Crystal, Space group, Theory, B0 [GPa]
SrPd, Pm-3m, DFT-r2SCAN, 48